Computed values

NbIr3Al2 [P4/mmm] / HSE06 / DOS near EF (about ±0.2 eV) 0.193 states/eV per atom
Co5Fe3Mn2 [P4/mmm, #123] / PBEsol / DOS near EF (about ±0.2 eV) 1.381 states/eV per atom / degree of spin polarisation around EF 24.40 % / max. atomic spin moment ms 2.111 Bohr magnetons
Pb2InAl2PtSr3 [Amm2, #38] / LDA / DOS near EF (about ±0.2 eV) 0.424 states/eV per atom
Pt3SSe3Te2 [Cm] / rMS-RPBEl / DOS near EF (about ±0.2 eV) 0.287 states/eV per atom